{"formula": "Ti4N3", "sg": "#65", "xc": "rMS-RPBEl", "cell volume per atom [Å³/atom]": 10.9}
{"formula": "ordered Mg2Si0.5Ge0.5O4", "sg": "#156", "xc": "DFT-r2SCAN", "cell volume per atom [Å³/atom]": 10.7}
{"formula": "Na2PtSe2", "sg": "Cmc21", "case": "+1.2% uniaxial strain along [010]", "xc": "DFT-HSE06", "cell volume per atom [Å³/atom]": 22.9}
{"formula": "Zn4Hg2MgO7", "sg": "#160", "xc": "DFT-PBEsol", "cell volume per atom [Å³/atom]": 13.1}